Simulation summary

pseudomorphic Nb on clean W-terminated WC(0001) by r2SCAN+rVV10 -> lower principal misfit strain (positive if stretched) (against its own bcc (110)) -11.7 %, higher principal misfit strain (positive if stretched) (against its own bcc (110)) 8.1 %, biaxial misfit strain (positive if stretched) (against fcc (111) at the same volume per atom) -0.9 %
pseudomorphic tantalum on hafnium (0001) by r2SCAN+rVV10 -> lower principal misfit strain (positive if stretched) (against its own bcc (110)) -3.3 %, higher principal misfit strain (positive if stretched) (against its own bcc (110)) 18.5 %, biaxial misfit strain (positive if stretched) (against fcc (111) at the same volume per atom) 8.6 %